Computed values

| Compound | Space group | Theory | Bulk over shear modulus | Longitudinal sound speed [km/s] | Transverse sound speed [km/s] | Mean sound speed [km/s] | Debye temperature [K] | Minimum lattice thermal conductivity [W/(m K)] |
|---|---|---|---|---|---|---|---|---|
| CdC4N2H4Cl2 | C2/m | r²SCAN+rVV10 | 2.33 | 3.78 | 1.98 | 2.21 | 283 | 0.79 |